First-principles data

Within PBEsol, Sn_6 supported on non-terminated Si(100) with a p(2×2) buckled-dimer structure (without surface reaction) (remark: the same calculation in r2SCAN+rVV10 missed its lab check; a larger cell may hold a lower, longer shape; the flat form isn't level) is found to have an energy of the heaped or upright form less the flat-lying form of 0.68 eV.
an adsorbed aluminum cluster of 5 atoms on the clean Ti-terminated TiN(111) surface (without surface reaction) was studied in PBEsol (remark: the same calculation in r2SCAN+rVV10 missed its lab check; includes a change of the slab's own moment; a larger cell may hold a lower, longer shape; the slab's magnetism may be an artefact), where its energy of the heaped or upright form less the flat-lying form equals 1.38 eV.
a 5-atom Ta cluster on bare tetragonal W2N(001), of the β-Mo2N type (unreacted with the surface) was studied in r2SCAN+rVV10 (remark: this method missed its lab check; rests on an intact structure that is metastable against reacting with the surface; the slab's magnetism may be an artefact; the surface is metastable, as it has a lower form), where its energy of the heaped or upright form less the flat-lying form equals 0.45 eV.
Within PBEsol, Zn_5 cluster adsorbed on Ru(0001) (without surface reaction) (remark: the same calculation in r2SCAN+rVV10 missed its lab check; a larger cell may hold a lower, longer shape) is found to have an energy of the heaped or upright form less the flat-lying form of 0.68 eV.
a 3-atom Ag cluster on bare WC(0001), ending in W (unreacted with the surface) was studied in PBEsol (remark: the same calculation in r2SCAN+rVV10 missed its lab check), where its energy of the heaped or upright form less the flat-lying form equals 1.05 eV.
Within r2SCAN+rVV10, an adsorbed palladium cluster of 4 atoms on clean GaN(10-10) (without surface reaction) (remark: this method missed its lab check) is found to have an energy of the heaped or upright form less the flat-lying form of 0.21 eV.
Within r2SCAN+rVV10, a 6-atom Al cluster on monolayer MoS2 (unreacted with the surface) (remark: this method missed its lab check; a larger cell may hold a lower, longer shape) is found to have an energy of the heaped or upright form less the flat-lying form of -0.60 eV.
Within RPBE, Pt_4 cluster adsorbed on W(110) (without surface reaction) (remark: the same calculation in r2SCAN+rVV10 missed its lab check) is found to have an energy of the heaped or upright form less the flat-lying form of 1.97 eV.
Ti_6 cluster adsorbed on Cu(111) (without surface reaction) was studied in PBEsol (remark: the same calculation in r2SCAN+rVV10 missed its lab check; a larger cell may hold a lower, longer shape; its magnetic state differs between methods), where its energy of the heaped or upright form less the flat-lying form equals 0.43 eV.
Ag_6/h-BN monolayer (without surface reaction) was studied in RPA@PBEsol//r2SCAN+rVV10 (remark: not checked against measurements; its convergence wasn't tested), where its energy of the heaped or upright form less the flat-lying form equals 0.19 eV.
Mo_2 cluster supported on a WSe2 monolayer (without surface reaction) was studied in r2SCAN+rVV10 (remark: this method missed its lab check; rests on an intact structure that is metastable against reacting with the surface), where its energy of the heaped or upright form less the flat-lying form equals 0.11 eV.
an adsorbed gold cluster of 3 atoms on clean TaC(100) (without surface reaction) was studied in r2SCAN+rVV10 (remark: this method missed its lab check), where its energy of the heaped or upright form less the flat-lying form equals 0.42 eV.
Within PBEsol, the m-HfO2(-111)-supported Bi_4 cluster (bare support) (without surface reaction) (remark: the same calculation in r2SCAN+rVV10 missed its lab check) is found to have an energy of the heaped or upright form less the flat-lying form of -0.92 eV.
Al_4 cluster supported on a WS2 monolayer (without surface reaction) was studied in r2SCAN+rVV10 in VASP (remark: this method missed its lab check), where its energy of the heaped or upright form less the flat-lying form equals 0.60 eV.
Within PBEsol, Ir6 adsorbed on NH2-terminated α-cristobalite SiO2(101) with 4.9 groups per nm² (without surface reaction) (remark: the same calculation in r2SCAN+rVV10 missed its lab check; may include a change of the surface itself; the program warned about an electronic state; the surface is metastable, as it has a lower form) is found to have an energy of the heaped or upright form less the flat-lying form of -1.48 eV.
a 5-atom Ti cluster on graphene (unreacted with the surface) was studied in rev-vdW-DF2 (remark: the same calculation in r2SCAN+rVV10 missed its lab check), where its energy of the heaped or upright form less the flat-lying form equals -0.67 eV.